DFT results

At the r2SCAN level, the (10$\bar{1}$) Hg$_4$Mg$_8$S$_{15}$TeZn$_4$ surface [Cm] shows a surface energy of 0.5 J/m².

According to r2SCAN+rVV10, the (011) SSc$_3$ surface [Cmcm] has a surface energy of 1.3 J/m².

According to r2SCAN+rVV10, the (112) Al$_4$Ca surface [I4/mmm] has a surface energy of 0.9 J/m².

At the r2SCAN level, the (100) AgScSn$_2$ surface [P4/mmm] shows a surface energy of 0.7 J/m².

At the r2SCAN level, the (110) Ag$_2$F$_4$Ni surface [Pbam] shows a surface energy of 0.6 J/m².

At the r2SCAN level, the (10$\bar{1}$1) beta-B$_2$Mo surface [R$\bar{3}$m] shows a surface energy of 2.9 J/m².

According to r2SCAN, the (001) Cu$_4$Hf$_2$Ni$_3$ surface [C2/m] (no spin) has a surface energy of 1.8 J/m².

According to r2SCAN+rVV10, the (100) Ag$_2$CdGeS$_2$Te$_2$ surface [C2] (remark: may be polar) has a surface energy of 0.9 J/m².